Calculated properties

compound & space group & functional & incompressibility [GPa] \\
\hline
Cd$_2$Zn$_2$Te$_3$Se & Fmm2 & MACE-MPA-0+D3(BJ) (machine-learned potential) & 48 \\
Ge2Hf3SiN8 & Pm & PET-MAD-S 1.6+D3(BJ) (machine-learned potential) & 156 \\
Ta$_2$NbN$_3$ & P-62c & PET-MAD-S 1.6 (machine-learned potential) & 271 \\
Si$_4$Ge$_3$C & P-43m & GFN1-xTB (tight binding) & 100 \\
ordered Hf$_{0.5}$Zr$_{0.5}$Si & P2$_1$/m & PET-MAD-S 1.6 (machine-learned potential) & 135 \\
ordered KI$_{0.75}$Cl$_{0.25}$ & Im-3m & PET-OMat-S (machine-learned potential) & 13 \\
Cd2SnS3 & P21/m & PET-MAD-S 1.6 (machine-learned potential) & 67 \\
ordered Ga$_{0.2}$Al$_{0.8}$P & Imm2 & DFT-PBEsol & 87 \\
BaSrHfTiO6 & Pmmm & PBEsol+U & 175 \\
ordered CdTe$_{0.25}$Se$_{0.75}$ & P-43m & Stillinger-Weber (force field) & 51 \\
ordered Mg$_3$Sb$_{0.5}$As$_{1.5}$ & Cm & DFT-PBE & 40 \\
MoSi$_2$C$_3$ & Imm2 & SevenNet-l3i5 (machine-learned potential) & 252 \\
ordered Zn$_{0.75}$Cd$_{0.25}$O & Pm-3m & MACE-MPA-0 (machine-learned potential) & 155 \\
Na2BrCl & P4/mmm & DFT-PBE & 21 \\
In2Al2PAs3 & Pmm2 & PET-OMat-S (machine-learned potential) & 60 \\
Cs$_2$NbSbO$_6$ & Fm-3m & DFT (LDA) & 176 \\